| crystal | symmetry | case | theory | computed least direct gap [eV] |
|---|---|---|---|---|
| As2O5 | P212121 | - | B3LYP | 3.57 |
| Ruddlesden–Popper Sr3Ti2O7 | I4/mmm | structure from r2SCAN relaxation | CAM-B3LYP | 6.74 |